Formula, Space group, Method, Remark, Enthalpy of mixing ΔH_mix from the C2/m end members TaAs₂ and TaSb₂ [meV atom⁻¹]
Ta2Sb3As, P1, DFT (PBEsol), -, 9.276
Ta4SbAs7, P1, SOGGA, doubtful: it includes the strain energy of another functional's geometry, 18.89